Simulation summary

According to rSCAN, Ta2AuMg [#123] has an atomic volume of 18.0 A^3/atom.

According to GGA-PBEsol, Y2TiIn2 [#71] (remark: doubtful: two programs disagree under PBEsol) has a magnetic moment of 0.34 Bohr magnetons per atom.

According to HSE06 hybrid DFT, NiAs-type scandium monotelluride (+1.5% uniaxial strain along [11-20]) (remark: without LO-TO splitting) has a highest Γ-point phonon frequency of 212 cm-1.

At the PBEsol+SOC level, Ta3RhPt2 [#123] (remark: doubtful: it includes the strain energy of another functional's geometry) shows a ΔE_f of -0.59 eV per atom.

According to GGA-PBEsol, RbH2PO3S [#8] (remark: without LO-TO splitting) has a highest Γ-point phonon frequency of 2343 cm-1.

According to HSE06 hybrid DFT, Ta2CuAs4 [#115] (on the lattice of Zr2CuAs4) has a calculated band gap of 0.00 eV.

At the GGA-PBEsol level, W3N [#182] shows an atomic volume of 13.1 A^3/atom.

According to HISS, Nb2RhSi2 [#127] has a calculated band gap of 0.00 eV.